Calculated properties

[HSE06 hybrid DFT] ScHTe (P-6m2): calculated band gap = 1.15 eV
[r2SCAN meta-GGA] Au1 Bi1 Na1 (P4/nmm): net moment = 0.00 μB/atom
[r2SCAN meta-GGA] Ag4 Ce1 Mg4 Ni1 (P4/m): energy of formation = -0.13 eV/atom
[r2SCANh] Ac1 O6 Rb1 Sn2 (P4/mmm): volume = 13.7 Å³/atom